Computed values

We ran r2SCAN+rVV10//rev-vdW-DF2 on the reaction Ru(PhEt)(chd)(g) → Ru(s) + 19/2 C(s) + 9/2 CH4(g) (PhEt: ethylbenzene, chd: 1,3-cyclohexadiene) (remark: this method missed its lab check, putting depositions too far uphill) and found that its electronic energy of reaction is -5.65 eV, its reaction free energy at 200 °C with each gas at 1 bar is -8.01 eV, its reaction free energy at 300 °C with each gas at 1 bar is -8.45 eV and its reaction free energy at 400 °C with each gas at 1 bar is -8.86 eV.

We ran ωB97M-V/SMD//B3LYP-D4 on SiH3-Br + H3O⁺(aq) (acid hydrolysis, Si–Br cleavage) (3 further explicit waters, etchant at 1 mol/L, associative path) (remark: this method missed its lab check; no saddle was found, so a constrained structure stands in for it; probably too high, as the hydronium must stay beside the bond) and found that its activation free energy from the separated reactants to the first transition state (Si–O bond formation) at 25 °C is 54.4 kJ/mol.

We ran rev-vdW-DF2//r2SCAN+rVV10 on the reaction O-H* + Ru(C6H6)(chd) → O-Ru(C6H6)(chd·H)* (Ru(C6H6)(chd) = (benzene)(1,3-cyclohexadiene)ruthenium) at a full inhibitor layer of bis(dimethylamino)dimethylsilane (bound by SiMe2(NMe2)2 + H* → SiC4H12N* + C2H7N; 0.7 per nm²) on model SiOCH: methylated a-SiO2, 2.8 Si-CH3 nm⁻², 1.4 OH nm⁻² (1.45 nm² cell) (remark: not checked against measurements; a spectator ligand has slipped on or left its metal; one patch of a glass that a learned potential made; the slab may have a lower form) and found that its TS energy relative to separated reactants is 1.56 eV, its reaction barrier from the adsorbed state is 2.17 eV and its shift of the transition-state energy by the inhibitor, inhibited less uninhibited surface, each at its best site is 1.27 eV.

When gaseous BMe2(SiCl3)⁺ (doublet, cation of: dimethyl(trichlorosilyl)borane) is calculated with ωB97X-D3(BJ), the B partial atomic charge (Hirshfeld) is 0.29 e, the stockholder (Hirshfeld) charge on each methyl ligand is 0.12 e, the Hirshfeld charge on the trichlorosilyl ligand is 0.47 e, the Hirshfeld atomic spin population of boron is 0.27, the sum of Hirshfeld atomic spin populations within each CH3 ligand is 0.09 and the Hirshfeld spin population on the trichlorosilyl ligand is 0.54.